TmCo4B4 [P42/nmc] was studied in r2SCAN, where its heat of formation equals -0.46 eV atom⁻¹. Within r2SCAN, Nb₄InSnC₂ [#187] is found to have a Nb 4d contribution to N(EF) in states per eV per Nb atom of 0.71, an In 5s contribution to N(EF) in states per eV per In atom of 0.030, an In 5p contribution to N(EF) in states per eV per In atom of 0.16, a Sn 5s contribution to N(EF) in states per eV per Sn atom of 0.082, a Sn 5p contribution to N(EF) in states per eV per Sn atom of 0.23 and a C 2p contribution to N(EF) in states per eV per C atom of 0.095. MnRh₃ [#59] was studied in r2SCAN, where its average Bader volume per Mn atom equals 9.9 Å^3 and its average Bader volume per Rh atom equals 15.0 Å^3. FrHS₂O₇ [#2] was studied in r2SCAN, where its average Bader volume per Fr atom equals 41.6 Å^3, its average Bader volume per H atom equals 1.3 Å^3, its average Bader volume per S atom equals 3.9 Å^3 and its average Bader volume per O atom equals 17.6 Å^3. Within r2SCAN, NaCoIO6 [P312] is found to have a magnetization of 0.11 T. CeCo₉Si₄ [#140] was studied in r2SCAN, where its ρ × λ (worst axis) equals 34.9 ×10⁻¹⁶ Ω m² and its spin polarisation of the current equals 98 %. Within r2SCAN, Y₃NiSn₂ [#62] is found to have an average Bader volume per Y atom of 18.3 Å^3, an average Bader volume per Ni atom of 21.5 Å^3 and an average Bader volume per Sn atom of 38.3 Å^3. Within r2SCAN, Mg₃Rh₂Ag [#123] is found to have a mean interband ε″ (800–2500 nm) of 38. Within r2SCAN, Zr₆RuSb₂ [#189] is found to have an average Bader volume per Zr atom of 17.8 Å^3, an average Bader volume per Ru atom of 27.2 Å^3 and an average Bader volume per Sb atom of 30.9 Å^3. CrTa₂O₆ [#14] was studied in r²SCAN+U, where its largest spin magnetic moment in an atom-centered sphere equals 3.07 Bohr magnetons, its mean spin splitting ⟨ΔEs⟩ of the filled bands (topmost 1 eV) equals 0.024 eV, its mean spin-splitting energy over the first 1 eV of the unoccupied bands equals 0.051 eV and its altermagnetic stabilisation energy, min E_other − min EAM equals 1.2 meV per magnetic atom. Zr₅Pb₃P [#193] was studied in r2SCAN, where its V/N equals 21.9 Å³/atom. Ba2Au5Ga3 [Ibam] was studied in r2SCAN, where its electric field gradient Vzz at Ba equals -2.20 ×10²¹ V/m², its ηQ(Ba) equals 0.10, its abs(CQ) for Ba equals 12.6 MHz and its highest-frequency Ba NQR line equals 6.29 MHz.